Simulation summary

We ran r2SCAN+rVV10 on the etch step Br2(g) → Br (on 1 Al and 1 N) + Br (on 1 Al) (Br2 breaking its Br-Br bond) on bare (10-10)-oriented AlN substrate (0.93 nm² surface cell) and found that its Br-Br distance at the transition state (a bond that the reaction breaks) is 2.60 Å.
When the etch step Br2(g) → Br (on 1 O) + Br (on 1 Ti) (Br2 breaking its Br-Br bond) on bare rutile TiO2(110) (1.15 nm² cell) is calculated with r2SCAN+rVV10 (remark: sensitive to the slab's thickness), the Br-Br distance at the transition state (a bond that the reaction breaks) is 3.04 Å and the lower bound on the transition state's imaginary frequency is 79 cm-1.